Computed values

RuAl (CsCl prototype) with Ru replaced by S at the Σ5 [001](210) STGB, solute coverage of 0.84 nm⁻²
functional: DFT-r2SCAN
remark: not checked against measurements
minimum E_seg with respect to an equivalent bulk RuAl site (negative if bound): -2.09 eV